When the (010) face of NbVC (niobium vanadium carbide) (Pnma, orthorhombic) (8.9 Å thick film) is calculated with r²SCAN, the E_surf is 3.12 J/m2.